Relaxed structures from a DFT study of interstitial O near the interface of Hf0.5Zr0.5O2/SiO2 on Si(001)

They can include metastable forms and reference structures, such as a clean host or a free molecule. Learned potentials proposed many of the starting structures, and made any amorphous part.

A periodic cell (H4Hf17O131Si122Zr16), relaxed in r2SCAN:
290
Lattice="10.8885 0 0 0 10.8885 0 1.0861 -0.355 38.0228" pbc="T T T"
O 2.857 2.733 0.139
O 8.322 8.113 0.203
Si 4.032 3.864 0.293
Si 9.461 9.274 0.275
Si 1.592 1.739 0.415
Si 2.004 7.05 0.39
Si 4.107 9.386 0.415
Si 7.204 6.973 0.506
Si 7.512 1.803 0.57
Si 9.185 3.58 0.603
Si 0.244 8.151 1.548
Si 2.828 0.052 1.605
Si 8.482 0.024 1.718
Si 5.676 2.784 1.652
Si 3.029 5.464 1.73
Si 5.634 8.197 1.746
Si 8.313 5.383 1.799
Si 0.103 2.766 1.854
Si 4.274 1.375 2.97
Si 9.789 6.792 2.998
Si 1.536 9.532 2.997
Si 7.036 9.572 3.048
Si 1.563 4.155 3.074
Si 4.348 6.803 3.132
Si 9.788 1.294 3.194
Si 6.931 4.101 3.159
Si 5.63 0.024 4.381
Si 2.932 2.732 4.373
Si 8.352 2.701 4.44
Si 0.216 5.486 4.441
Si 2.915 8.187 4.386
Si 8.407 8.162 4.366
Si 5.649 5.463 4.535
Si 0.261 10.833 4.492
Si 1.612 1.365 5.786
Si 6.984 1.355 5.78
Si 4.255 4.073 5.799
Si 9.737 4.085 5.774
Si 1.572 6.84 5.78
Si 7.064 6.831 5.803
Si 4.289 9.537 5.762
Si 9.739 9.49 5.791
Si 8.364 -0.015 7.108
Si 0.218 2.719 7.128
Si 5.639 2.72 7.136
Si 2.912 5.461 7.13
Si 5.666 8.183 7.134
Si 2.955 0.01 7.158
Si 8.396 5.441 7.161
Si 0.208 8.15 7.161
Si 9.722 1.346 8.468
Si 4.319 1.369 8.523
Si 1.566 4.103 8.49
Si 7.004 4.071 8.494
Si 4.298 6.796 8.484
Si 9.75 6.795 8.535
Si 1.574 9.518 8.495
Si 7.032 9.535 8.502
Si 11.061 -0.033 9.825
Si 8.353 2.689 9.842
Si 2.958 2.771 9.837
Si 2.954 8.164 9.848
Si 5.697 0.012 9.867
Si 5.648 5.431 9.854
Si 11.101 5.426 9.884
Si 8.372 8.162 9.875
Si 1.565 1.366 11.075
Si 9.69 4.056 11.191
Si 1.594 6.803 11.211
Si 6.992 6.795 11.214
Si 4.355 9.518 11.19
Si 7.033 1.346 11.282
Si 4.321 4.091 11.272
Si 9.714 9.521 11.261
Si 2.968 0.064 12.399
Si 11.069 2.638 12.444
Si 8.332 5.423 12.56
Si 2.968 5.498 12.607
Si 5.683 8.162 12.618
Si 11.118 8.153 12.568
Si 8.339 -0.052 12.686
Si 5.683 2.714 12.655
Si 1.539 4.025 13.725
Si 1.674 9.582 13.748
Si 4.288 1.29 13.921
Si 9.791 1.301 13.935
Si 9.733 6.776 13.892
Si 7.013 4.097 14.041
Si 4.265 6.9 14.044
Si 7.009 9.464 14.13
Si 2.639 2.49 15.068
Si 10.929 5.162 15.072
Si 0.567 0.158 15.171
Si 8.726 2.937 15.201
Si 3.303 8.76 15.212
Si 5.113 10.384 15.229
Si 5.853 5.75 15.322
Si 8.249 7.819 15.399
O 1.575 1.369 15.601
O 9.839 4.062 15.685
O 7.067 6.753 15.763
H 0.814 5.817 16.15
O 3.083 3.269 16.423
O 8.176 2.148 16.526
H 5.389 -0.073 16.63
O 11.232 10.235 16.581
O 5.103 5.41 16.731
O 2.537 8.649 16.687
O 8.984 8.095 16.842
Si 1.324 9.341 17.538
O 6.449 3.522 17.851
Si 7.834 2.697 18.013
Si 2.572 3.352 17.958
O 1.046 3.958 18.014
O 10.012 5.906 17.994
Si 5.293 4.622 18.123
Si 9.808 7.512 18.119
O 11.273 8.195 18.183
O 9.196 3.468 18.49
O 2.618 1.887 18.618
O 3.805 4.188 18.637
Si 10.489 4.474 18.612
O 1.996 10.226 18.715
O 7.413 1.512 19.005
O 5.936 5.518 19.307
O 8.974 7.87 19.481
Si 2.042 0.722 19.563
O 11.41 1.166 19.932
O 6.539 10.107 20.02
O 10.764 4.671 20.185
Si 7.466 0.544 20.287
O 9.056 0.211 20.461
Si 6.375 5.156 20.825
O 2.904 0.571 20.919
Si 10.326 0.97 21.089
O 7.8 4.457 21.097
Si 9.188 8.02 21.083
Hf 5.926 8.811 21.355
O 5.277 4.132 21.477
O 6.353 6.648 21.501
O 10.42 8.898 21.491
O 7.048 1.211 21.691
O 3.253 5.737 21.74
Zr 9.73 4.469 21.794
O 9.251 6.536 21.771
O 10.02 2.382 21.899
O 4.058 8.237 21.877
O 7.851 8.598 21.929
O 2.867 3.122 22.248
Si 3.904 4.35 22.26
O 1.485 7.589 22.292
O 10.914 0.217 22.408
Si 2.989 7.162 22.445
O 5.325 10.311 22.629
Hf 3.15 0.988 22.832
O 11.332 4.766 23.164
Zr 7.644 6.706 23.248
Zr 11.476 9.16 23.183
O 2.507 9.938 23.344
Hf 6.575 0.871 23.587
O 4.896 1.954 23.641
O 1.573 1.773 23.761
O 3.876 4.583 23.919
O 6.514 5.07 23.85
Hf 10.42 1.539 23.977
O 8.411 2.035 24.023
O 8.9 4.997 23.958
O 5.83 7.647 23.954
O 9.39 7.725 24.029
O 3.364 7.19 24.111
Hf 1.876 3.781 24.197
Zr 4.41 9.202 24.182
Zr 10.57 5.994 24.793
O 0.761 7.814 24.827
O 10.587 10.641 24.844
O 8.236 7.876 24.895
O 6.26 10.173 24.94
Zr 7.565 3.68 25.048
Hf 5.08 5.971 24.998
O 3.71 0.329 25.119
O 10.995 3.092 25.292
O 1.471 5.426 25.549
O 6.614 1.703 25.595
Zr 4.574 2.249 25.782
O 2.714 2.99 25.951
O 5.639 4.061 25.957
Hf 2.228 7.317 26.123
O 3.749 8.774 26.125
O 6.694 6.358 26.397
O 3.843 6.032 26.59
O 9.702 6.148 26.575
O 8.637 9.808 26.731
Zr 6.818 -0.19 26.822
Hf 10.559 10.484 26.887
O 1.474 0.816 26.957
O 8.023 3.804 26.97
Hf 8.255 7.671 27.018
O 1.294 9.15 26.994
Zr 3.04 10.496 26.981
O 9.956 1.516 27.152
Hf 0.934 2.759 27.201
O 4.746 0.892 27.407
O 6.487 8.849 27.675
Zr 6.495 4.958 27.923
O 1.91 6.867 28.144
O 10.407 4.001 28.237
O 9.97 7.935 28.189
O 7.3 1.194 28.256
O 2.256 3.765 28.4
Hf 8.889 2.565 28.474
O 4.913 3.67 28.459
Zr 3.382 5.466 28.574
O 8.029 6.213 28.637
Hf 9.971 5.903 28.864
O 5.222 6.422 28.963
O 2.814 9.717 28.985
O 10.627 10.352 28.977
Zr 0.863 8.539 29.098
Zr 5.616 1.909 29.282
O 0.878 1.911 29.451
O 7.29 3.513 29.484
Hf 5.74 8.355 29.502
O 5.425 10.519 29.775
O 3.72 1.532 29.954
O 11.103 6.94 30.238
Hf 2.336 2.974 30.298
O 9.246 1.926 30.369
O 2.92 5.09 30.471
O 7.365 8.211 30.467
Hf 3.62 10.405 30.629
Zr 10.878 0.522 30.692
O 9.543 4.724 30.807
O 4.409 8.507 31.017
O 0.919 9.388 31.013
O 5.819 2.563 31.334
Zr 7.902 3.285 31.499
O 1.971 0.895 31.696
O 1.027 3.717 31.738
Si 10.56 4.544 32.044
Si 7.702 8.438 32.031
O 3.465 3.371 32.191
O 7.074 4.999 32.166
O 9.169 7.891 32.291
Hf 11.161 7.891 32.254
O 9.865 0.15 32.404
O 2.389 7.237 32.363
O 7.453 9.992 32.378
Si 4.818 2.624 32.619
Zr 2.5 5.199 32.572
O 7.766 1.738 32.729
O 11.206 5.843 32.741
O 3.2 9.864 32.809
O 6.503 7.641 32.877
Si 8.379 0.28 33.022
O 4.277 1.128 32.988
Si 2.753 0.506 33.093
O 9.736 3.628 33.145
O 4.728 5.984 33.063
Hf 4.046 7.983 33.071
Si 6.374 5.988 33.201
O 5.432 3.349 33.945
O 11.192 8.747 34.04
O 1.919 0.813 34.404
O 2.425 5.231 34.532
O 8.217 0.085 34.64
O 7.179 5.863 34.613
Si 9.967 3.464 34.807
O 3.396 7.65 34.929
O 11.495 2.912 35.145
O 8.776 2.529 35.333
O 9.249 7.491 35.341
O 3.473 2.579 35.418
O 9.629 4.935 35.371
Si 1.944 1.99 35.53
Si 5.1 2.835 35.473
Si 10.744 8.164 35.468
O 6.181 1.605 35.627
Si 8.48 6.083 35.572
Si 2.429 6.486 35.555
Si 7.792 1.269 35.653
O 11.808 7.004 35.843
O 5.429 3.844 36.712
O 10.798 9.252 36.702
O 1.854 1.299 36.993
O 2.859 5.901 37.009
O 8.154 0.804 37.146
O 7.864 6.007 37.072
H 5.842 9.596 37.225
H 10.755 3.647 37.296
O 4.111 7.892 37.968

A periodic cell (H4Hf17O131Si122Zr16), relaxed in r2SCAN:
290
Lattice="10.8885 0 0 0 10.8885 0 1.0861 -0.355 38.0228" pbc="T T T"
O 2.868 2.75 0.22
Si 9.481 9.28 0.228
Si 4.05 3.873 0.263
Si 2.026 7.053 0.339
O 8.336 8.13 0.265
Si 1.604 1.743 0.404
Si 4.132 9.406 0.403
Si 7.532 1.808 0.531
Si 7.219 6.973 0.474
Si 9.21 3.593 0.582
Si 0.265 8.156 1.539
Si 2.851 0.065 1.617
Si 8.503 0.035 1.71
Si 5.699 2.793 1.652
Si 3.044 5.476 1.725
Si 5.654 8.205 1.742
Si 8.332 5.387 1.797
Si 0.112 2.773 1.861
Si 4.295 1.39 2.967
Si 9.807 6.803 2.983
Si 1.549 9.539 2.989
Si 7.058 9.582 3.034
Si 1.58 4.165 3.061
Si 4.358 6.817 3.121
Si 9.795 1.304 3.193
Si 6.947 4.112 3.155
Si 5.651 0.036 4.388
Si 2.948 2.745 4.384
Si 0.229 5.494 4.445
Si 2.928 8.2 4.396
Si 8.423 8.172 4.373
Si 8.364 2.715 4.455
Si 5.659 5.474 4.536
Si 0.273 10.841 4.495
Si 1.621 1.376 5.787
Si 6.998 1.366 5.788
Si 4.27 4.088 5.804
Si 9.752 4.097 5.779
Si 1.586 6.848 5.783
Si 7.073 6.841 5.802
Si 9.754 9.502 5.796
Si 4.304 9.551 5.762
Si 8.378 -0.003 7.13
Si 0.229 2.729 7.148
Si 2.966 0.021 7.171
Si 5.652 2.733 7.154
Si 2.925 5.473 7.151
Si 8.405 5.452 7.175
Si 0.221 8.16 7.176
Si 5.677 8.194 7.15
Si 4.327 1.381 8.531
Si 9.73 1.362 8.489
Si 1.577 4.114 8.503
Si 7.015 4.084 8.509
Si 4.312 6.811 8.503
Si 9.758 6.807 8.544
Si 1.585 9.53 8.507
Si 7.042 9.545 8.514
Si 5.705 0.026 9.889
Si 11.07 -0.024 9.854
Si 8.36 2.706 9.882
Si 2.967 2.782 9.861
Si 5.663 5.444 9.889
Si 11.108 5.439 9.906
Si 2.963 8.181 9.879
Si 8.38 8.17 9.899
Si 1.576 1.375 11.093
Si 9.696 4.084 11.221
Si 1.597 6.816 11.231
Si 7.008 6.809 11.246
Si 4.369 9.532 11.213
Si 7.033 1.357 11.309
Si 4.332 4.097 11.294
Si 9.715 9.529 11.282
Si 2.982 0.086 12.441
Si 11.075 2.648 12.475
Si 2.975 5.507 12.63
Si 8.35 5.45 12.631
Si 11.113 8.157 12.607
Si 8.333 -0.051 12.72
Si 5.688 2.727 12.705
Si 5.696 8.178 12.66
Si 1.539 4.046 13.737
Si 1.683 9.585 13.748
Si 9.791 1.302 13.941
Si 4.287 1.31 13.977
Si 9.746 6.807 13.975
Si 7.02 4.112 14.081
Si 4.267 6.911 14.056
Si 7.005 9.477 14.181
Si 2.617 2.523 15.128
Si 10.962 5.179 15.139
Si 0.561 0.147 15.198
Si 8.737 2.93 15.254
Si 3.284 8.752 15.251
Si 5.104 10.398 15.291
Si 5.84 5.763 15.39
Si 8.253 7.852 15.517
O 1.556 1.372 15.576
O 9.871 4.049 15.65
O 7.065 6.767 15.769
H 0.898 5.8 16.191
O 8.181 2.129 16.538
O 2.997 3.318 16.465
O 11.227 10.196 16.564
H 5.399 -0.066 16.686
O 2.476 8.573 16.667
O 5.055 5.453 16.762
O 8.924 8.158 16.958
Si 1.313 9.323 17.576
O 6.381 3.508 17.715
O 9.998 5.941 17.866
Si 7.78 2.72 18.029
Si 2.499 3.378 18.035
O 0.977 3.982 18.06
Si 5.268 4.607 18.149
Si 9.783 7.51 18.225
O 11.239 8.223 18.233
O 9.096 3.593 18.411
O 2.561 1.9 18.632
O 3.768 4.209 18.649
O 2.084 10.236 18.634
Si 10.414 4.552 18.662
O 7.304 1.533 18.971
O 5.995 5.455 19.295
Si 1.99 0.7 19.572
O 8.999 7.735 19.617
O 11.322 1.003 19.804
O 6.436 10.062 19.901
O 8.97 0.028 20.23
Si 7.409 0.466 20.198
O 10.676 4.932 20.173
O 2.828 0.55 20.917
Si 10.1 1.032 20.873
Si 6.319 5.211 20.88
O 9.47 2.502 20.97
Si 9.198 8.042 21.226
O 7.762 4.712 21.328
Hf 5.906 8.84 21.353
O 5.203 4.166 21.451
O 6.212 6.722 21.474
O 10.377 9.03 21.508
O 7.04 1.094 21.627
O 3.195 5.759 21.719
Zr 9.8 4.352 21.863
O 4.073 8.244 21.935
O 7.812 8.606 21.971
O 9.353 6.663 22.095
O 2.803 3.116 22.189
O 1.505 7.764 22.172
O 10.637 0.469 22.324
Si 3.821 4.357 22.252
Si 2.939 7.188 22.426
O 5.286 10.329 22.609
Hf 3.167 1.031 22.84
O 10.986 3.04 22.83
Zr 11.525 9.33 23.126
O 11.431 5.275 23.155
Zr 7.577 6.579 23.238
O 2.548 9.975 23.329
Hf 6.577 0.854 23.543
O 4.911 1.988 23.593
O 8.414 2.002 23.945
O 3.788 4.568 23.902
O 8.894 4.87 23.944
O 6.448 4.994 23.864
O 1.721 1.639 23.97
O 5.837 7.589 24.032
Hf 10.441 1.58 24.062
Hf 1.648 3.81 24.099
O 3.288 7.193 24.096
Zr 4.412 9.185 24.17
Zr 10.423 6.145 24.703
O 11.47 7.929 24.703
O 8.638 7.463 24.772
O 10.708 10.569 24.794
O 6.325 10.129 24.853
Zr 7.54 3.625 25.027
Hf 5.003 5.925 24.997
O 3.82 0.287 25.116
O 10.988 3.145 25.381
O 6.593 1.685 25.546
O 1.33 5.517 25.552
Zr 4.493 2.285 25.704
O 2.679 3.071 25.954
O 5.595 4.037 25.993
Hf 2.122 7.313 26.043
O 3.715 8.755 26.094
O 6.662 6.314 26.37
O 8.627 9.764 26.547
O 3.762 6.046 26.567
O 9.735 6.059 26.646
Zr 6.84 -0.211 26.735
Hf 8.277 7.6 26.773
Hf 10.544 10.422 26.806
O 1.472 0.795 26.94
O 1.288 9.131 26.945
Zr 3.051 10.491 26.943
O 7.997 3.761 26.955
O 9.926 1.46 27.057
Hf 0.969 2.752 27.189
O 4.689 0.976 27.401
O 6.497 8.848 27.604
Zr 6.491 4.952 27.919
O 1.869 6.877 28.122
O 9.961 7.976 28.082
O 7.281 1.144 28.219
O 10.389 3.939 28.265
Hf 8.886 2.512 28.402
O 2.244 3.793 28.42
O 4.892 3.715 28.541
Zr 3.359 5.509 28.543
O 8.014 6.19 28.611
Hf 9.949 5.898 28.745
O 5.201 6.45 28.926
O 2.791 9.706 28.947
O 10.618 10.364 28.937
Zr 11.711 8.533 29.032
Zr 5.597 1.898 29.211
Hf 5.788 8.366 29.428
O 0.916 1.888 29.46
O 7.294 3.461 29.454
O 5.399 10.484 29.714
O 3.733 1.512 29.987
O 11.027 6.959 30.207
O 9.236 1.873 30.332
Hf 2.366 2.975 30.276
O 7.391 8.236 30.45
O 2.906 5.127 30.475
Zr 10.88 0.508 30.644
Hf 3.603 10.371 30.577
O 9.532 4.657 30.841
O 4.435 8.487 30.99
O 0.932 9.377 30.977
O 5.847 2.509 31.329
Zr 7.917 3.248 31.431
O 1.986 0.869 31.71
O 1.056 3.693 31.741
Si 10.579 4.509 32.039
Si 7.708 8.446 32.01
O 3.503 3.38 32.175
O 7.088 4.959 32.167
Hf 11.152 7.868 32.167
O 9.165 7.898 32.324
O 9.887 0.124 32.397
O 2.392 7.238 32.352
O 7.449 9.994 32.397
Zr 2.509 5.196 32.519
Si 4.843 2.613 32.593
O 11.218 5.827 32.715
O 7.813 1.75 32.767
O 3.25 9.857 32.815
O 6.514 7.626 32.854
Si 8.407 0.276 33.002
Hf 4.074 7.974 32.995
Si 2.781 0.491 33.083
O 4.287 1.153 33.064
O 4.745 5.969 33.059
O 9.804 3.599 33.188
Si 6.391 5.974 33.166
O 5.449 3.349 33.939
O 11.23 8.711 34.008
O 1.953 0.794 34.419
O 2.428 5.216 34.524
O 8.259 0.075 34.642
O 7.206 5.862 34.598
Si 10.007 3.454 34.815
O 3.441 7.65 34.918
O 11.525 2.9 35.215
O 8.828 2.525 35.403
Si 5.125 2.824 35.44
O 9.656 4.919 35.414
O 9.287 7.479 35.375
Si 10.79 8.145 35.421
Si 1.974 1.974 35.519
O 3.503 2.566 35.486
Si 8.507 6.071 35.537
Si 2.468 6.488 35.499
Si 7.825 1.265 35.625
O 6.216 1.612 35.651
O 11.861 7.022 35.891
O 5.449 3.834 36.711
O 10.81 9.25 36.681
O 1.88 1.281 37.008
O 2.908 5.9 36.985
O 8.154 0.783 37.148
O 7.88 6.013 37.062
H 5.866 9.624 37.22
H 10.824 3.697 37.309
O 4.13 7.915 37.996

A periodic cell (H4Hf17O131Si122Zr16, charge -2), relaxed in r2SCAN:
290
Lattice="10.8885 0 0 0 10.8885 0 1.0861 -0.355 38.0228" pbc="T T T"
O 2.87 2.746 0.17
O 8.331 8.129 0.216
Si 4.049 3.874 0.288
Si 9.48 9.28 0.256
Si 1.61 1.745 0.432
Si 2.024 7.059 0.374
Si 4.125 9.401 0.417
Si 7.219 6.98 0.503
Si 7.53 1.811 0.571
Si 9.206 3.594 0.606
Si 0.265 8.166 1.538
Si 2.853 0.068 1.618
Si 8.513 0.038 1.714
Si 5.698 2.804 1.653
Si 3.052 5.484 1.725
Si 5.656 8.214 1.747
Si 8.335 5.4 1.802
Si 0.123 2.785 1.864
Si 4.298 1.399 2.977
Si 9.811 6.815 2.999
Si 1.553 9.548 2.998
Si 7.061 9.594 3.047
Si 1.585 4.18 3.076
Si 4.365 6.825 3.133
Si 9.806 1.313 3.199
Si 6.951 4.122 3.162
Si 5.658 0.051 4.385
Si 8.374 2.727 4.445
Si 2.957 2.761 4.379
Si 0.242 5.514 4.446
Si 2.937 8.213 4.389
Si 8.432 8.188 4.372
Si 0.285 -0.03 4.494
Si 5.673 5.49 4.537
Si 1.635 1.395 5.79
Si 7.008 1.386 5.789
Si 4.279 4.105 5.806
Si 9.759 4.114 5.778
Si 1.596 6.872 5.788
Si 7.085 6.859 5.808
Si 9.764 9.522 5.799
Si 4.313 9.568 5.765
Si 8.393 0.022 7.118
Si 0.243 2.752 7.134
Si 5.666 2.757 7.145
Si 2.94 5.5 7.139
Si 5.691 8.218 7.14
Si 2.981 0.045 7.163
Si 8.421 5.474 7.168
Si 0.237 8.188 7.171
Si 4.342 1.407 8.528
Si 9.748 1.385 8.483
Si 1.587 4.146 8.492
Si 7.03 4.108 8.509
Si 4.325 6.838 8.499
Si 9.772 6.835 8.54
Si 1.604 9.558 8.509
Si 7.059 9.572 8.507
Si 11.088 0.005 9.841
Si 2.982 2.82 9.835
Si 5.726 0.053 9.869
Si 8.385 2.734 9.863
Si 5.684 5.482 9.871
Si 11.125 5.473 9.889
Si 2.987 8.211 9.869
Si 8.399 8.203 9.884
Si 1.589 1.422 11.075
Si 9.712 4.123 11.21
Si 7.027 6.848 11.241
Si 1.607 6.854 11.223
Si 4.402 9.562 11.211
Si 7.064 1.378 11.29
Si 4.341 4.145 11.272
Si 9.739 9.556 11.279
Si 3.004 0.124 12.385
Si 11.096 2.703 12.446
Si 5.714 2.769 12.639
Si 8.377 5.5 12.605
Si 2.992 5.561 12.609
Si 11.13 8.186 12.605
Si 8.356 -0.031 12.706
Si 5.742 8.223 12.663
Si 1.562 4.095 13.73
Si 1.698 9.652 13.722
Si 4.328 1.351 13.903
Si 9.797 1.363 13.909
Si 7.021 4.157 14.033
Si 9.759 6.839 13.995
Si 4.281 6.967 14.048
Si 7.095 9.476 14.22
Si 2.688 2.566 15.046
Si 0.585 0.245 15.125
Si 10.952 5.189 15.125
Si 8.71 2.97 15.194
Si 3.347 8.87 15.185
Si 5.174 10.458 15.206
Si 5.841 5.791 15.332
O 1.604 1.45 15.527
Si 8.32 7.813 15.635
O 9.853 4.062 15.653
O 7.057 6.779 15.747
H 0.845 5.795 16.218
O 3.124 3.321 16.407
O 8.102 2.187 16.488
O 11.229 10.359 16.528
H 5.388 0.012 16.613
O 5.068 5.438 16.718
O 2.618 8.858 16.66
O 8.956 7.954 17.084
Si 1.287 9.392 17.466
O 11.288 8.143 17.811
O 6.562 3.704 17.876
Si 7.855 2.735 18.01
Si 2.625 3.345 17.957
O 9.992 5.777 18.018
O 1.115 3.95 18.052
Si 5.322 4.706 18.14
O 9.296 3.327 18.443
O 2.663 1.838 18.52
Si 9.965 7.384 18.468
O 3.873 4.147 18.648
Si 10.529 4.396 18.669
O 1.825 10.241 18.738
O 7.333 1.585 18.988
O 5.859 5.699 19.291
Si 2.007 0.76 19.526
O 8.754 7.87 19.612
O 11.433 1.347 19.926
O 10.925 7.136 19.962
O 6.58 10.179 19.963
Si 7.484 0.606 20.264
O 10.735 4.444 20.258
O 9.088 0.34 20.373
Si 6.409 5.384 20.789
O 2.899 0.581 20.85
O 7.823 4.639 20.939
Si 9.763 7.669 20.92
Si 10.334 1.073 21.061
Hf 5.889 8.972 21.333
O 6.421 6.893 21.447
O 5.33 4.382 21.509
O 7.033 1.22 21.683
O 3.163 5.812 21.714
Zr 9.654 4.49 21.851
O 9.983 8.928 21.882
O 9.949 2.409 21.956
O 4.094 8.27 22.043
O 9.232 6.585 22.11
O 2.958 3.156 22.154
Si 3.898 4.452 22.212
O 1.463 7.79 22.19
O 10.963 0.277 22.327
Si 2.91 7.229 22.444
O 7.266 9.071 22.644
O 5.007 10.533 22.612
Hf 3.212 1.019 22.747
O 11.355 4.845 23.148
Zr 11.427 9.258 23.202
Zr 7.486 7.123 23.341
O 2.45 10.035 23.366
Hf 6.552 0.772 23.568
O 1.59 1.843 23.681
O 4.94 2.005 23.696
Hf 10.414 1.574 23.938
O 3.856 4.644 23.872
O 6.63 5.263 23.896
O 9.009 4.569 24.023
O 8.373 1.868 24.052
O 3.198 7.207 24.114
Hf 1.863 3.817 24.165
Zr 4.297 9.242 24.176
O 5.715 7.662 24.281
O 10.606 -0.223 24.805
Zr 10.383 5.938 24.793
O 11.398 7.792 24.75
O 8.706 7.406 24.904
Zr 7.516 3.602 25.005
Hf 5.041 5.921 25.042
O 6.12 10.137 24.95
O 3.655 0.353 25.169
O 11.018 3.053 25.285
O 1.344 5.431 25.549
O 6.583 1.623 25.632
Zr 4.547 2.201 25.791
O 2.703 3.023 25.943
O 5.602 4.035 25.929
Hf 2.077 7.299 26.045
O 3.609 8.766 26.108
O 6.656 6.3 26.479
O 3.734 6.037 26.579
O 8.6 9.719 26.585
O 9.758 5.97 26.713
Hf 10.491 10.449 26.834
Zr 6.791 10.637 26.791
Hf 8.274 7.554 26.895
O 1.426 0.794 26.971
O 7.971 3.714 26.957
O 1.197 9.116 26.959
Zr 2.994 10.475 26.983
O 9.913 1.478 27.111
Hf 0.914 2.737 27.158
O 4.716 0.833 27.443
O 6.492 8.793 27.671
Zr 6.48 4.891 27.938
O 1.828 6.846 28.123
O 9.907 7.895 28.178
O 7.279 1.087 28.282
O 10.38 3.895 28.289
Hf 8.851 2.495 28.443
O 2.222 3.737 28.405
O 4.887 3.589 28.45
Zr 3.313 5.468 28.534
O 8.007 6.113 28.672
Hf 9.942 5.834 28.844
O 5.164 6.371 28.963
O 2.74 9.669 28.978
O 10.561 10.329 28.953
Zr 11.671 8.503 29.059
Zr 5.589 1.833 29.261
O 0.884 1.849 29.495
O 7.262 3.432 29.49
Hf 5.744 8.296 29.472
O 5.377 10.435 29.774
O 3.702 1.469 29.986
O 11.055 6.91 30.246
Hf 2.338 2.935 30.285
O 9.215 1.861 30.368
O 2.886 5.069 30.468
O 7.352 8.177 30.481
Hf 3.569 10.33 30.611
Zr 10.849 0.477 30.674
O 9.526 4.642 30.844
O 4.384 8.437 31.004
O 11.772 9.348 30.997
O 5.816 2.489 31.346
Zr 7.893 3.221 31.476
O 1.963 0.83 31.727
O 1.033 3.662 31.753
Si 7.69 8.405 32.037
Si 10.559 4.48 32.059
O 3.474 3.339 32.187
O 7.075 4.943 32.18
Hf 11.144 7.838 32.215
O 9.152 7.855 32.321
O 9.864 0.115 32.428
O 2.374 7.197 32.367
O 7.444 9.956 32.409
Zr 2.491 5.158 32.546
Si 4.816 2.58 32.622
O 11.199 5.791 32.742
O 7.769 1.707 32.769
O 3.221 9.821 32.826
O 6.493 7.599 32.886
Si 8.381 0.246 33.036
Hf 4.051 7.937 33.035
Si 2.756 0.458 33.108
O 4.268 1.108 33.056
O 4.73 5.936 33.069
O 9.761 3.57 33.184
Si 6.375 5.943 33.199
O 5.431 3.319 33.95
O 11.205 8.7 34.024
O 1.934 0.765 34.437
O 2.424 5.199 34.533
O 7.189 5.832 34.618
O 8.22 0.053 34.665
Si 9.981 3.429 34.827
O 3.411 7.624 34.923
O 11.505 2.874 35.188
O 8.793 2.5 35.38
O 9.636 4.9 35.4
O 9.265 7.461 35.356
Si 10.764 8.134 35.45
Si 1.956 1.952 35.543
O 3.48 2.554 35.456
Si 5.106 2.813 35.472
Si 2.444 6.462 35.535
Si 8.491 6.055 35.57
Si 7.798 1.244 35.665
O 6.189 1.588 35.656
O 11.827 6.985 35.865
O 5.439 3.834 36.71
O 10.811 9.238 36.685
O 1.872 1.273 37.021
O 2.888 5.899 37.006
O 7.874 6.003 37.08
O 8.153 0.784 37.17
H 5.859 9.617 37.23
H 10.793 3.672 37.31
O 4.13 7.909 37.971
